Compound & Case & Functional & Remark & Result \\
\hline
the reaction Si(CH3)2(OH)* → Si(CH3)2* + OH* on W(110) & - & harmonic transition-state theory on optB88-vdW//rev-vdW-DF2 & the same calculation in rev-vdW-DF2 missed its lab check on barriers & log10 of the forward rate constant in s⁻¹ at 200 °C 6.4; log10 of the forward rate constant in s⁻¹ at 300 °C 7.6; log10 of the forward rate constant in s⁻¹ at 400 °C 8.5; log10 of the site-normalized backward rate constant in s⁻¹ at unit coverages, 300 °C 6.6 \\
TiNCl$_{2}$(ads) → TiNCl(ads) + Cl(ads) on TiN(100) with mixed N/Ti termination & - & harmonic transition-state theory on RPBE//rev-vdW-DF2 & - & log10 of the forward rate constant in s⁻¹ at 200 °C -2.4; log10 of the forward rate constant in s⁻¹ at 300 °C 0.3; log10 of the forward rate constant in s⁻¹ at 400 °C 2.1; log10 of the site-normalized backward rate constant in s⁻¹ at unit coverages, 300 °C 8.3 \\
dissociation of adsorbed W(CO) into adsorbed W and adsorbed CO on the Si-terminated (112) surface of tetragonal WSi$_{2}$ & - & harmonic transition-state theory on r2SCAN+rVV10//rev-vdW-DF2 & the same calculation in rev-vdW-DF2 missed its lab check on barriers & log10 of the forward rate constant in s⁻¹ at 200 °C -3.6; log10 of the forward rate constant in s⁻¹ at 300 °C -0.7; log10 of the forward rate constant in s⁻¹ at 400 °C 1.3; log10 of the site-normalized backward rate constant in s⁻¹ at unit coverages, 300 °C 13.1 \\
cyclo[C(CH$_{2}$)CHCHCHCH]* + O* → cyclo[C(CH)CHCHCHCH]* + OH* on Ir(211) & - & harmonic transition-state theory on rev-vdW-DF2 & this method missed its lab check on barriers & log10 of the forward rate constant in s⁻¹ at 200 °C, per site at unit coverages -3.3; log10 of the forward rate constant in s⁻¹ at 300 °C, per site at unit coverages -0.5; log10 of the forward rate constant in s⁻¹ at 400 °C, per site at unit coverages 1.5; log10 of the site-normalized backward rate constant in s⁻¹ at unit coverages, 300 °C 3.3 \\
SiF$_{3}$N(CH$_{3}$)$_{2}$(a) → N(CH$_{3}$)$_{2}$(a) + SiF$_{3}$(a), NiSi(111), Ni/Si termination & - & harmonic transition-state theory on optB88-vdW//rev-vdW-DF2 & the same calculation in rev-vdW-DF2 missed its lab check on barriers & log10 of the forward rate constant in s⁻¹ at 200 °C 10.1; log10 of the forward rate constant in s⁻¹ at 300 °C 10.4; log10 of the forward rate constant in s⁻¹ at 400 °C 10.7; log10 of the site-normalized backward rate constant in s⁻¹ at unit coverages, 300 °C 1.5; base-10 logarithm of the reactive sticking coefficient at 300 °C -1.9 \\
splitting of surface-bound BOC(CH$_{3}$)(CHC(CH$_{3}$)(O)) into surface-bound acac and one B adatom on the (321) face of Mo & acac: acetylacetonate & harmonic transition-state theory on RPBE//rev-vdW-DF2 & - & log10 of the forward rate constant in s⁻¹ at 200 °C 8.1; log10 of the forward rate constant in s⁻¹ at 300 °C 9.0; log10 of the forward rate constant in s⁻¹ at 400 °C 9.6; log10 of the site-normalized backward rate constant in s⁻¹ at unit coverages, 300 °C 7.6 \\
bond scission in Ta(NH)Br* to give TaBr* and NH* on the N-terminated ε-TaN(10$\bar{1}$1) slab & - & harmonic transition-state theory on RPBE//rev-vdW-DF2 & the saddle has no imaginary mode on a rigid slab & log10 of the forward rate constant in s⁻¹ at 200 °C 2.7; log10 of the forward rate constant in s⁻¹ at 300 °C 4.5; log10 of the forward rate constant in s⁻¹ at 400 °C 5.7; log10 of the site-normalized backward rate constant in s⁻¹ at unit coverages, 300 °C 7.4 \\
the reaction Si3H8* → SiH3SiH2SiH2* + H* on Si-terminated CoSi2(111) precovered with 16.1 Si per nm² & 1.12 nm² cell & harmonic transition-state theory on RPBE//rev-vdW-DF2 & the reactant is unbound in this method, so this means little & log10 of the forward rate constant in s⁻¹ at 200 °C 5.4; log10 of the forward rate constant in s⁻¹ at 300 °C 6.6; log10 of the forward rate constant in s⁻¹ at 400 °C 7.4 \\
the reaction H2O* + Br* → HBr* + OH* on Si-terminated hexagonal MoSi2(10-11) & - & harmonic transition-state theory on rev-vdW-DF2 & this method missed its lab check on barriers; the surface itself rearranges & log10 of the forward rate constant in s⁻¹ at 200 °C, per site at unit coverages 7.7; log10 of the forward rate constant in s⁻¹ at 300 °C, per site at unit coverages 8.5; log10 of the forward rate constant in s⁻¹ at 400 °C, per site at unit coverages 9.0 \\
reaction Ru(C6H6)(chd)* → Ru(C6H6)* + chd* on Ru(0001) precovered with 5.0 O per nm² & 1.59 nm² cell, chd: 1,3-cyclohexadiene & harmonic transition-state theory on optB88-vdW//rev-vdW-DF2 & the same calculation in rev-vdW-DF2 missed its lab check on clean surfaces' barriers; the path may rise further; only an estimate, as no saddle converged; may be too fast, as any rise to the separated fragments isn't counted & log10 of the forward rate constant in s⁻¹ at 200 °C 0.8; log10 of the forward rate constant in s⁻¹ at 300 °C 2.7; log10 of the forward rate constant in s⁻¹ at 400 °C 4.1 \\
the reaction RhCl(CO)2* → RhCl(CO)* + CO* on Rh(111) precovered with 6.0 O per nm² & 1.01 nm² cell & harmonic transition-state theory on r2SCAN+rVV10//rev-vdW-DF2 & the same calculation in rev-vdW-DF2 missed its lab check on clean surfaces' barriers; the barrier may be too high, as the path starts above the reactants' lowest state; the slab's lower magnetic state isn't used; may be too fast, as any rise to the separated fragments isn't counted & log10 of the forward rate constant in s⁻¹ at 200 °C 10.2; log10 of the forward rate constant in s⁻¹ at 300 °C 10.6; log10 of the forward rate constant in s⁻¹ at 400 °C 10.9; log10 of the reactive sticking coefficient at 300 °C, neglecting site blocking by the layer 0.0 \\
reaction Ti(N(CH3)2)Cl* → Ti(N(CH3)2)* + Cl* on Si-terminated C49-TiSi2(021) (axes a < c < b) & - & harmonic transition-state theory on r2SCAN+rVV10//rev-vdW-DF2 & the same calculation in rev-vdW-DF2 missed its lab check on barriers & log10 of the forward rate constant in s⁻¹ at 200 °C 5.6; log10 of the forward rate constant in s⁻¹ at 300 °C 7.0; log10 of the forward rate constant in s⁻¹ at 400 °C 8.0; log10 of the site-normalized backward rate constant in s⁻¹ at unit coverages, 300 °C 7.9 \\
the reaction Ru(tmm)(CO)2* → Ru(CO)2* + tmm* on Ru/Si-terminated CsCl-type RuSi(110) & tmm: trimethylenemethane & harmonic transition-state theory on r2SCAN+rVV10//rev-vdW-DF2 & the same calculation in rev-vdW-DF2 missed its lab check on barriers; close to its periodic image, so may depend on the cell's size & log10 of the forward rate constant in s⁻¹ at 200 °C -1.1; log10 of the forward rate constant in s⁻¹ at 300 °C 1.4; log10 of the forward rate constant in s⁻¹ at 400 °C 3.2; log10 of the site-normalized backward rate constant in s⁻¹ at unit coverages, 300 °C 2.2 \\
the reaction CuF* → Cu* + F* on Cu(111) & - & harmonic transition-state theory on RPBE//rev-vdW-DF2 & - & log10 of the forward rate constant in s⁻¹ at 200 °C 10.4; log10 of the forward rate constant in s⁻¹ at 300 °C 10.9; log10 of the forward rate constant in s⁻¹ at 400 °C 11.2; log10 of the site-normalized backward rate constant in s⁻¹ at unit coverages, 300 °C 12.0; base-10 logarithm of the reactive sticking coefficient at 300 °C 0.0 \\
the reaction CH3NCH* → CH3N* + CH* on Al/Ni-terminated NiAl(110) & - & harmonic transition-state theory on RPBE//rev-vdW-DF2 & - & log10 of the forward rate constant in s⁻¹ at 200 °C 2.1; log10 of the forward rate constant in s⁻¹ at 300 °C 4.0; log10 of the forward rate constant in s⁻¹ at 400 °C 5.4; log10 of the site-normalized backward rate constant in s⁻¹ at unit coverages, 300 °C 2.1 \\
surface step AlH(CH$_{3}$)$_{2}$Cl* + Ti(CH$_{3}$)Cl$_{2}$* → Al(CH$_{3}$)$_{2}$Cl* + TiH(CH$_{3}$)Cl$_{2}$* on the aluminum-terminated (110) face of Al$_{3}$Ti & - & harmonic transition-state theory on optB88-vdW//rev-vdW-DF2 & the same calculation in rev-vdW-DF2 missed its lab check on barriers; the program warned about an electronic state; only an estimate, as no saddle converged & log10 of the forward rate constant in s⁻¹ at 200 °C, per site at unit coverages 2.0; log10 of the forward rate constant in s⁻¹ at 300 °C, per site at unit coverages 3.8; log10 of the forward rate constant in s⁻¹ at 400 °C, per site at unit coverages 5.1 \\
AlHF$_{2}$* → AlHF* + F* on the Al-terminated Al$_{3}$Ta(110) surface & - & harmonic transition-state theory on RPBE//rev-vdW-DF2 & - & log10 of the forward rate constant in s⁻¹ at 200 °C 6.1; log10 of the forward rate constant in s⁻¹ at 300 °C 7.3; log10 of the forward rate constant in s⁻¹ at 400 °C 8.2; log10 of the site-normalized backward rate constant in s⁻¹ at unit coverages, 300 °C 12.9; base-10 logarithm of the reactive sticking coefficient at 300 °C 0.0 \\
SiCl* → Cl* + Si* on Co/Si-terminated CoSi(100) & - & harmonic transition-state theory on r2SCAN+rVV10//rev-vdW-DF2 & the same calculation in rev-vdW-DF2 missed its lab check on barriers; the slab's lower magnetic state isn't used & log10 of the forward rate constant in s⁻¹ at 200 °C 11.5; log10 of the forward rate constant in s⁻¹ at 300 °C 11.7; log10 of the forward rate constant in s⁻¹ at 400 °C 11.8; log10 of the site-normalized backward rate constant in s⁻¹ at unit coverages, 300 °C 11.4 \\
decomposition CH$_{3}$N(CH)CH$_{3}$* → CH$_{3}$N(CH)CH$_{2}$* + H* over Ni-terminated δ-Ni$_{2}$Si(100), indexed with b < a < c & - & harmonic transition-state theory on rev-vdW-DF2 & this method missed its lab check on barriers & log10 of the forward rate constant in s⁻¹ at 200 °C 6.3; log10 of the forward rate constant in s⁻¹ at 300 °C 7.3; log10 of the forward rate constant in s⁻¹ at 400 °C 8.0; log10 of the site-normalized backward rate constant in s⁻¹ at unit coverages, 300 °C 8.3 \\
SiHI* → SiH* + I* on the Si-terminated NbSi$_{2}$(10$\bar{1}$2) surface & - & harmonic transition-state theory on rev-vdW-DF2 & this method missed its lab check on barriers; the saddle is mainly another motion than the bond's breaking & log10 of the forward rate constant in s⁻¹ at 200 °C 6.9; log10 of the forward rate constant in s⁻¹ at 300 °C 7.9; log10 of the forward rate constant in s⁻¹ at 400 °C 8.6; log10 of the site-normalized backward rate constant in s⁻¹ at unit coverages, 300 °C 1.8 \\
bond-scission step SiCl$_{2}$N(C(CH$_{3}$)(NCH(CH$_{3}$)$_{2}$))(CH(CH$_{3}$)$_{2}$)(ad) → Cl(ad) + SiClN(C(CH$_{3}$)(NCH(CH$_{3}$)$_{2}$))(CH(CH$_{3}$)$_{2}$)(ad) on the Si-terminated (111) facet of NiSi$_{2}$ & - & harmonic transition-state theory on RPBE//rev-vdW-DF2 & - & log10 of the forward rate constant in s⁻¹ at 200 °C 7.2; log10 of the forward rate constant in s⁻¹ at 300 °C 8.1; log10 of the forward rate constant in s⁻¹ at 400 °C 8.6; log10 of the site-normalized backward rate constant in s⁻¹ at unit coverages, 300 °C 4.5 \\
fragmentation of surface-bound Mo(CO)3 into surface-bound Mo(CO)2 and CO on the (001) face of beta-Mo2N terminated by molybdenum and nitrogen & - & harmonic transition-state theory on RPBE//rev-vdW-DF2 & the saddle has no imaginary mode on a rigid slab & log10 of the forward rate constant in s⁻¹ at 200 °C 9.1; log10 of the forward rate constant in s⁻¹ at 300 °C 9.8; log10 of the forward rate constant in s⁻¹ at 400 °C 10.2 \\
HN(CH$_{3}$)$_{2}$* → N(CH$_{3}$)$_{2}$* + H* on the Si-terminated TaSi$_{2}$(10$\bar{1}$2) surface & - & harmonic transition-state theory on r2SCAN+rVV10//rev-vdW-DF2 & the same calculation in rev-vdW-DF2 missed its lab check on barriers & log10 of the forward rate constant in s⁻¹ at 200 °C 4.3; log10 of the forward rate constant in s⁻¹ at 300 °C 5.8; log10 of the forward rate constant in s⁻¹ at 400 °C 6.9; log10 of the site-normalized backward rate constant in s⁻¹ at unit coverages, 300 °C 1.1; base-10 logarithm of the reactive sticking coefficient at 300 °C -0.5 \\
reaction CH3CHCHC* → CH2CHCHC* + H* on Si-terminated ZrSi2(021) (axes c < a < b) & - & harmonic transition-state theory on RPBE//rev-vdW-DF2 & - & log10 of the forward rate constant in s⁻¹ at 200 °C 0.3; log10 of the forward rate constant in s⁻¹ at 300 °C 2.6; log10 of the forward rate constant in s⁻¹ at 400 °C 4.2; log10 of the site-normalized backward rate constant in s⁻¹ at unit coverages, 300 °C 0.2 \\
reaction Hf(N(CH3)2)2(NH)* → Hf(N(CH3)2)2N* + H* on Hf/N-terminated HfN(100) & - & harmonic transition-state theory on r2SCAN+rVV10//rev-vdW-DF2 & the same calculation in rev-vdW-DF2 missed its lab check on barriers; the program warned about an electronic state & log10 of the forward rate constant in s⁻¹ at 200 °C -1.6; log10 of the forward rate constant in s⁻¹ at 300 °C 0.9; log10 of the forward rate constant in s⁻¹ at 400 °C 2.6; log10 of the site-normalized backward rate constant in s⁻¹ at unit coverages, 300 °C -1.3 \\
IrH(PF$_{3}$)$_{4}$(a) → IrH(PF$_{3}$)$_{3}$(a) + PF$_{3}$(a), IrAl(110), Al/Ir termination & - & harmonic transition-state theory on rev-vdW-DF2 & this method missed its lab check on barriers; a lower path, on which other bonds change too, may exist & log10 of the forward rate constant in s⁻¹ at 200 °C 3.1; log10 of the forward rate constant in s⁻¹ at 300 °C 4.6; log10 of the forward rate constant in s⁻¹ at 400 °C 5.7; log10 of the site-normalized backward rate constant in s⁻¹ at unit coverages, 300 °C -23.4; base-10 logarithm of the reactive sticking coefficient at 300 °C -8.5 \\
the reaction Mo(CH3NCH2)* → Mo* + CH3NCH2* on Si-terminated Mo3Si(110) & - & harmonic transition-state theory on r2SCAN+rVV10//rev-vdW-DF2 & the same calculation in rev-vdW-DF2 missed its lab check on barriers & log10 of the forward rate constant in s⁻¹ at 200 °C 0.5; log10 of the forward rate constant in s⁻¹ at 300 °C 2.7; log10 of the forward rate constant in s⁻¹ at 400 °C 4.2; log10 of the site-normalized backward rate constant in s⁻¹ at unit coverages, 300 °C 7.4 \\
the reaction Al(N(CH3)2)2F* → Al(N(CH3)2)2* + F* on Al-terminated γ-TiAl(110) & - & harmonic transition-state theory on RPBE//rev-vdW-DF2 & - & log10 of the forward rate constant in s⁻¹ at 200 °C 7.2; log10 of the forward rate constant in s⁻¹ at 300 °C 8.2; log10 of the forward rate constant in s⁻¹ at 400 °C 9.0; log10 of the site-normalized backward rate constant in s⁻¹ at unit coverages, 300 °C 11.2; base-10 logarithm of the reactive sticking coefficient at 300 °C 0.0 \\
reaction TiBr4* + SiI3* → TiBr3* + SiBrI3* on Si-terminated TiSi(210) (axes b < c < a) & - & harmonic transition-state theory on r2SCAN+rVV10//rev-vdW-DF2 & the same calculation in rev-vdW-DF2 missed its lab check on barriers; an adsorbate has partly split; close to its periodic image, so may depend on the cell's size; a lower path, on which other bonds change too, may exist; a much lower path may exist; no saddle was found on the path & log10 of the forward rate constant in s⁻¹ at 200 °C, per site at unit coverages -4.4; log10 of the forward rate constant in s⁻¹ at 300 °C, per site at unit coverages -1.3; log10 of the forward rate constant in s⁻¹ at 400 °C, per site at unit coverages 0.9; log10 of the site-normalized backward rate constant in s⁻¹ at unit coverages, 300 °C 1.0 \\
surface reaction CH$_{2}$NH$_{2}$* → CH$_{2}$NH* + H* on the Si-terminated IrSi(011) surface (axes b < a < c) & - & harmonic transition-state theory on rev-vdW-DF2 & this method missed its lab check on barriers & log10 of the forward rate constant in s⁻¹ at 200 °C 5.0; log10 of the forward rate constant in s⁻¹ at 300 °C 6.4; log10 of the forward rate constant in s⁻¹ at 400 °C 7.4; log10 of the site-normalized backward rate constant in s⁻¹ at unit coverages, 300 °C 6.3 \\
loss of one I atom from adsorbed Al(C$_{2}$H$_{5}$)$_{3}$I to the surface, forming Al(C$_{2}$H$_{5}$)$_{3}$* and I*, on Al-terminated CuAl$_{2}$(001) (θ phase) & - & harmonic transition-state theory on rev-vdW-DF2 & this method missed its lab check on barriers; only an estimate, as no saddle converged & log10 of the forward rate constant in s⁻¹ at 200 °C 7.7; log10 of the forward rate constant in s⁻¹ at 300 °C 8.5; log10 of the forward rate constant in s⁻¹ at 400 °C 9.1; log10 of the site-normalized backward rate constant in s⁻¹ at unit coverages, 300 °C 7.4 \\
the reaction Co(Me-amd)2* + H* → Co(Me-amd)* + HMe-amd* on Al/Co-terminated CoAl(110) & HMe-amd: N,N'-dimethylacetamidine, Me-amd: N,N'-dimethylacetamidinate & harmonic transition-state theory on RPBE//rev-vdW-DF2 & the saddle has no imaginary mode on a rigid slab; the program warned about an electronic state; the saddle is only one stage's, and another may be higher; DFT didn't follow the whole path & log10 of the forward rate constant in s⁻¹ at 200 °C, per site at unit coverages -5.5; log10 of the forward rate constant in s⁻¹ at 300 °C, per site at unit coverages -2.3; log10 of the forward rate constant in s⁻¹ at 400 °C, per site at unit coverages -0.2; log10 of the site-normalized backward rate constant in s⁻¹ at unit coverages, 300 °C 0.4 \\